DFT-HSE06 predicts that Sc8OsCu2 [C2/m] has a calculated band gap of 0.00 eV. HSE06+D3 gives orthorhombic zinc tin nitride [Pna21] a calculated band gap of 1.50 eV. DFT-HSE06 predicts that AlZr3N [Cmcm] has a calculated band gap of 0.00 eV. DFT-HSE06 gives α-cadmium chromate a calculated band gap of 3.54 eV. DFT-HSE06 gives ZrK4Se4 [P42/nmc] a calculated band gap of 3.74 eV. DD-r2SCANH with spin-orbit coupling gives NbO5As [P4/n] a calculated band gap of 5.92 eV. HSE06+D3 predicts that N16S15F48Se [Cm] has a calculated band gap of 4.93 eV. DFT-HSE06 predicts that MgZnTeS [P3m1] has a calculated band gap of 2.46 eV.